First-principles data

Q: What does DFT (LDA) give for 1T-titanium diselenide (under 2 GPa pressure) (remark: doubtful: it includes the strain energy of another functional's geometry)?
A: The enthalpy relative to the P42/nmc structure is -349.0 meV/atom.

Q: What does PET-MAD-S 1.6 (machine-learned potential) give for BST50 (space group Fm-3m) (biaxially strained by +1% in the (111) plane)?
A: The volume is 12.5 Å³ per atom.

Q: What does GW (G0W0@PBE) give for Ru4GeSi3 (space group R3)?
A: The calculated band gap is 0.38 eV.

Task: estimate the GFN1-xTB (tight binding) result for WMoS2Se2 (space group Cm) (remark: doubtful: it relaxed to a cell whose proportions differ from the given one's by over 8%).
Answer: volume 17.9 Å³ per atom

Q: What does DFT-PBE give for Ti8C5 (space group R-3m)?
A: The density of states within about 0.4 eV of the Fermi level is 0.508 states/eV per atom.

Task: estimate the DFT-HSE06 result for Li2TiMoO6 (space group R3) (at the lattice parameters of Li2ZrMoO6).
Answer: calculated smallest direct gap 4.508 eV

Task: estimate the GW (G0W0@PBE) result for aluminum nitride (space group P63/mmc) (optimized from the NiAs prototype).
Answer: calculated band gap 6.01 eV
Experimentally, AlN (wurtzite, P63mc) has a band gap of 6.02 eV (298 K).

Task: estimate the PET-OMat-S (machine-learned potential) result for YSc2AlN4 (space group I4/mmm) (under uniaxial strain of +2% in the [100] direction).
Answer: energy relative to the unstrained cell 3.744 meV/atom and uniaxial stress, positive in tension 4.915 GPa

Task: estimate the MACE-MPA-0 (machine-learned potential) result for GeSnSTe (space group R3m).
Answer: elastic constant C44 15.86 GPa, Poisson's ratio (Hill average) 0.316, longitudinal speed of sound in a polycrystal 3.194 km/s, transverse speed of sound in a polycrystal 1.655 km/s and elastic Debye temperature 182.9 K

Q: What does DFT-PBE give for TiPdSi2 (space group Pmn21)?
A: The density of states within about 0.2 eV of the Fermi level is 0.431 states/eV per atom.

Task: estimate the DFT-PBEsol result for Hg4SeTe2S (space group Aem2) (-2.25% biaxial strain parallel to (001), zero out-of-plane strain).
Answer: energy relative to the unstrained cell 10.25 meV/atom and mean in-plane stress, positive in tension -2.471 GPa

Q: What does PET-OMAD-S (machine-learned potential) give for Zn3SeTe2 (space group P3m1)?
A: The elastic constant C44 is 21.21 GPa, the Poisson's ratio (Hill average) is 0.299, the longitudinal speed of sound in a polycrystal is 3.903 km/s, the transverse speed of sound in a polycrystal is 2.088 km/s and the elastic Debye temperature is 234.1 K.

Task: estimate the DFT-PBE result for BaAl2TiO6 (space group R32).
Answer: density 4.976 g/cm³, mean distance to the nearest neighbour 1.935 Å, lattice constant a 5.348 Å, lattice constant c 13.55 Å and mean distance from the Ba site to its 3 nearest neighbours 2.494 Å

Q: What does DFT-PBEsol give for CuPt-ordered InGaSb2 (space group R3m) (remark: doubtful: it includes the strain energy of another functional's geometry)?
A: The energy relative to the P-4m2 order is 5.537 meV/atom.

Task: estimate the r2SCAN+SOC result for a two-dimensional crystal of lutetium tritelluride.
Answer: density of states within about 0.2 eV of the Fermi level 0.306 states/eV per atom

Task: estimate the DFT-PBEsol result for TaNb3Co8 (space group R3m) (biaxially strained by -3% in the (0001) plane).
Answer: strain normal to the (0001) plane 2.332 %